Calculated properties

Formula	Symmetry	Functional	Bulk modulus [GPa]
MgZrPdAg	F-43m	PET-MAD-S 1.6 (machine-learned potential)	95